DFT results

Calculations on Cd5ZnS2Se4 (P31m) with DFT (PBEsol) yield a lowest optical phonon at the zone centre (negative if imaginary) of 37.97 cm⁻¹. Calculations on SrCa3Au8Al4 (Imm2) with DFT (PBEsol) yield a density of states within about 0.4 eV of the Fermi level of 0.402 states/eV per atom and an energy of mixing from CaAu2Al and SrAu2Al in the P63/mmc structure of 10.71 meV/atom.